Ca$_3$B$_2$N$_4$ in Cmce by r²SCAN shifted to the HSE06 gap → n$_a$(589 nm) 2.01, n$_b$(589 nm) 2.03, refractive index along the c axis at 589 nm 2.05
Ag$_3$CoF$_6$ in Immm by r²SCAN+U shifted to the HSE06 gap → n$_a$(589 nm) 1.92, n$_b$(589 nm) 1.93, refractive index along the c axis at 589 nm 1.96
Na$_3$CdSbSe$_4$ in P2$_1$/c by r²SCAN+rVV10 shifted to the HSE06 gap → n$_b$(589 nm) 2.54, refractive index along a* (λ = 589 nm) 2.77, refractive index along the c axis at 589 nm 2.85
MnSO$_4$ (manganous sulfate) in P$\bar{1}$ by r²SCAN+U shifted to the HSE06 gap → n(589 nm) at 31° from the b axis 1.63, refractive index at 589 nm at 46° to the c axis 1.66, real part of the refractive index at 589 nm with the electric field 11° off the a axis 1.67